DFT results

Compound, Symmetry, Theory, Result
Ca3Sc2O6, I4/mmm, DFT (PBEsol), atomic volume 13.5 Å^3/atom
SrPd2Si2, I4/mmm, PET-OMAD-S (machine-learned potential), heat of formation -0.80 eV per atom